Computed values

- ordered Sc0.5In0.5N (space group Cm): DFT-HSE06 lowest optical phonon frequency at Γ (imaginary shown as negative) 104.3 1/cm
- ordered LaHg0.75Zn0.25 (space group P4/mmm), at 8 GPa: DFT-PBEsol lowest optical phonon frequency at Γ (imaginary shown as negative) 44.93 1/cm
- BiSbAlS4Br (space group Cm), -2.4% biaxial strain in the (001) plane, other dimensions held: r2SCAN+D3(BJ) lowest optical phonon frequency at Γ (imaginary shown as negative) 57.49 1/cm
- iron cobalt germanide (Fe3Co4Ge) (space group P4/mmm), at 4 GPa: PET-OMat-S (machine-learned potential) lowest optical phonon frequency at Γ (imaginary shown as negative) 126.4 1/cm
- double perovskite Ba2MgWO6 (space group Fm-3m): DFT-PBEsol lowest optical phonon frequency at Γ (imaginary shown as negative) 116.6 1/cm, relative permittivity εr (electronic contribution, averaged over directions) 4.619, isotropically averaged refractive index n(λ → ∞) 2.149, double refraction (ne − no) 0.000
- MgAg2SnSe4 (space group I-42m), -0.5% biaxial strain in the (100) plane: DFT-PBEsol lowest optical phonon frequency at Γ (imaginary shown as negative) 29.98 1/cm
- orthorhombic lanthanum gallium oxide (space group Pnma), +4.5% shear strain between [001] and [010]: DFT-PBEsol lowest optical phonon frequency at Γ (imaginary shown as negative) 72.91 1/cm
- Mo-Au compound MoAu3 (space group Pmmn): DFT-PBEsol lowest optical phonon frequency at Γ (imaginary shown as negative) 56.78 1/cm
- tin indium oxide (Sn3InO) (space group Pm-3m): DFT-PBEsol lowest optical phonon frequency at Γ (imaginary shown as negative) -163.9 1/cm
- Ni-Au-Cd compound Ni2AuCd (space group P4/mmm), +1% uniaxial strain along [100]: PET-MAD-S 1.6 (machine-learned potential) lowest optical phonon frequency at Γ (imaginary shown as negative) 86.87 1/cm
- MgPbF6 (space group R-3): DFT-PBEsol lowest optical phonon frequency at Γ (imaginary shown as negative) 104.3 1/cm
- HfSi3C4 (space group R3m): DFT-HSE06 lowest optical phonon frequency at Γ (imaginary shown as negative) 52.25 1/cm
- PbSTe (space group P63mc): rev-vdW-DF2 lowest optical phonon frequency at Γ (imaginary shown as negative) -46.39 1/cm
- calcia, +1.6% uniaxial strain along [110]: DFT (LDA) lowest optical phonon frequency at Γ (imaginary shown as negative) 274.4 1/cm, relative permittivity εr (electronic contribution, averaged over directions) 3.875, isotropically averaged refractive index n(λ → ∞) 1.969 [experiment: unstrained CaO (Fm-3m): electronic permittivity 3.4 (square of refractive index); unstrained CaO (cubic, Fm-3m): refractive index 1.83 (at 589 nm, light microscopy)]
- Lu2SrS2H4 (space group I4/mmm), +0.5% uniaxial strain along [100]: CHGNet 0.3.0 (machine-learned potential) lowest optical phonon frequency at Γ (imaginary shown as negative) -135.3 1/cm
- ZnGaAlS2O2 (space group C2), -1% biaxial strain in the (001) plane: DFT-r2SCAN lowest optical phonon frequency at Γ (imaginary shown as negative) 108.3 1/cm
- B2 nickel monoaluminide (space group Pm-3m), +4.5% shear strain between [001] and [110]: DFT-HSE06 lowest optical phonon frequency at Γ (imaginary shown as negative) 262.3 1/cm
- Y-Ni-Rh compound YNiRh (space group P-6m2): DFT-HSE06 lowest optical phonon frequency at Γ (imaginary shown as negative) 124.3 1/cm
- niobium(II) sulfide (space group P-6m2): DFT (LDA) lowest optical phonon frequency at Γ (imaginary shown as negative) 369.3 1/cm
- Cd3S2Se (space group C2/c): DFT-PBEsol lowest optical phonon frequency at Γ (imaginary shown as negative) 23.29 1/cm
- CrB-type scandium monosilicide, at 2.5 GPa: DFT-r2SCAN lowest optical phonon frequency at Γ (imaginary shown as negative) 197.1 1/cm
- orthorhombic copper metagermanate, -1.5% uniaxial strain along [010]: HSE06+D3(BJ) (remark: not the ground state) lowest optical phonon frequency at Γ (imaginary shown as negative) 56.99 1/cm
- C11b Cr2Al (space group I4/mmm), +1.6% biaxial strain in the (110) plane, other dimensions held: DFT-PBEsol lowest optical phonon frequency at Γ (imaginary shown as negative) 201.6 1/cm
- magnesium cobalt arsenide (Mg2Co3As) (space group R-3m): DFT-r2SCAN lowest optical phonon frequency at Γ (imaginary shown as negative) 151.8 1/cm